revTPSS run on WMoC (tungsten molybdenum carbide) (space group I-4m2, no. 119) finished: DOS within ~0.2 eV of EF = 0.411 states/eV per atom
WC run on Na4HgP2 (sodium mercury phosphide) (space group R-3m, no. 166) finished: ΔEf = -0.4 eV per atom
r2SCAN run on TiO2 (space group P3221), +2.4% biaxial strain in the (0001) plane finished: E_strain = 4.998 meV per atom, mean in-plane stress σ∥ (positive = tensile) = 1.722 GPa
PBE run on Mo4MnFeB4 (molybdenum manganese iron boride) (space group P4/m, no. 83) finished: DOS within ~0.2 eV of EF = 0.455 states/eV per atom, degree of spin polarisation around EF = -17.91 %, highest spin moment of any atom = 1.923 Bohr magnetons